DFT results

compound; space group; theory; formation enthalpy [eV atom⁻¹]
KSb2F7; P21/c; r2SCAN+rVV10; -2.68
monoclinic Li2SrThCl8; P2/m, monoclinic; r2SCAN+rVV10; -2.42
triclinic MgNi2Pd8; P-1, triclinic; DFT-r2SCAN; -0.15
rhombohedral CsAg4Mn3Cl12; R32, rhombohedral; r2SCAN+U+rVV10; -1.16
rhombohedral La2AsSe; R-3m, rhombohedral; r2SCAN+rVV10; -2.11
orthorhombic Sc7Te; Cmcm, orthorhombic; DFT-r2SCAN; -0.33
Ca2AuIn8; P4/mmm; DFT-r2SCAN; -0.37
monoclinic La6BiP2Te3; C2/m, monoclinic; r2SCAN+rVV10; -1.79
Fe5P6TeO24; P1; r2SCAN+U; -2.08
SrCu(CO3)2; P-1; DFT-r2SCAN; -1.79
monoclinic Na3CeI6; C2, monoclinic; r2SCAN+U; -1.58
orthorhombic Pd2PtBi; Pmma, orthorhombic; DFT-r2SCAN; -0.17
orthorhombic Y2Co3Al9; Cmcm, orthorhombic; DFT-r2SCAN; -0.53
rhombohedral Cu2ZnSi; R-3m, rhombohedral; DFT-r2SCAN; 0.04
orthorhombic Pt2ZrIn; Pmmn, orthorhombic; DFT-r2SCAN; -0.91
monoclinic Ba2In3Sn2; C2/m, monoclinic; DFT-r2SCAN; -0.57
triclinic CoCrV4O12; P1, triclinic; r2SCAN+U; -2.22
orthorhombic Ti8MnSi2; Immm, orthorhombic; DFT-r2SCAN; -0.33
monoclinic C9H11Cl2NO2; C2/m, monoclinic; r2SCAN+rVV10; -0.28
Rh2Al; Cmcm; DFT-r2SCAN; -0.70
monoclinic Sr3Mg2Pd4; C2/m, monoclinic; DFT-r2SCAN; -0.59
monoclinic BaPb2TeO6; P21/c, monoclinic; DFT-r2SCAN; -1.66
monoclinic C7H8O2S2; P21/c, monoclinic; r2SCAN+rVV10; -0.17
Nb2Ni3Cu; P63/mmc; DFT-r2SCAN; -0.13